Computed values

formula; symmetry; system; method; substitution energy [eV]
AgAl; R-3m; In_Ag defect, sublattice concentration 1/16; PBEsol; 0.5
TiNb2TaC4; P2/m; Hf_Ta defect, sublattice concentration 1/4; r2SCAN; -0.6